Task: estimate the r2SCAN result for Hf2NbIn in Cmmm.
Answer: cell parameter a 4.980 Å, lattice constant b 4.973 Å, c-axis length 6.747 Å, calculated density 11.22 g/cm^3, nearest-neighbor distance averaged over all atoms 2.971 Å and average distance between Nb and its 8 nearest neighbours 2.937 Å